DFT results

r2SCAN+D3(BJ) gives Ge1 I6 Sr2 [R-3m, rhombohedral] an a-axis length of 4.559 Å, a lattice parameter c of 63.33 Å, a theoretical density of 4.411 g/cc and an average nearest-neighbour interatomic distance of 3.194 Å.

r2SCAN gives NiCuAg3 [Cm] a softest optical mode frequency at q = 0 (negative if unstable) of 98.16 1/cm.

r2SCAN gives S1 Sn7 Te6 [R-3m, rhombohedral] a mean atomic volume of 31.1 Å³/atom.

HSE06 gives TaMoN2 [Pmm2] an average DOS within approximately ±0.2 eV of the Fermi level of 0.302 states/eV per atom, an avg. Fermi velocity v_F of 5.480 10⁵ m/s, a shear modulus (VRH average) of 209.2 GPa, a modulus of elasticity (Hill average) of 529.9 GPa, a ν_VRH of 0.266 and a v_L (polycrystal) of 7.301 km/s.

r2SCAN gives ordered Ge0.75Sn0.25 [P3m1, trigonal] (remark: without LO-TO splitting) an ω_max(Γ) of 275 1/cm.

HSE06 gives ordered NaGaTe0.5Se1.5 [C2, monoclinic] a calculated bandgap of 2.68 eV.

PBEsol gives ordered Sc0.25In0.25Ga0.5N [Cm, monoclinic] a mean atomic volume of 10.7 Å³/atom.

SevenNet-0+D3(BJ) (machine-learned potential) gives Bi3SbS4Br4 [P1] (-1.2% biaxial strain in the (100) plane) a mean atomic volume of 26.7 Å³/atom.

WC predicts that Al1 La1 Pd2 [Pmmn, orthorhombic] (remark: doubtful: it includes the strain energy of another functional's geometry) has a ΔE_f of -0.84 eV per atom.

HSE06 predicts that In1 Sb1 (+2% uniaxial deformation along [110], cell otherwise fixed) has a calculated lowest direct band-gap energy E_dir of 0.184 eV, a strain energy of 4.675 meV per atom and a longitudinal stress in uniaxial tension (+) or compression (−) of 1.849 GPa. In experiments on unstrained In1 Sb1 (sphalerite, F-43m), the band gap is 0.17 eV (300 K, direct).

r2SCAN predicts that Ca1 O6 Sc2 Ti1 [R-3, rhombohedral] has a mean atomic volume of 13.2 Å³/atom.

PET-OMat-S (machine-learned potential) predicts that Hf1 Pt4 Y1 Zn2 [P-6m2, hexagonal] has a mean atomic volume of 18.1 Å³/atom.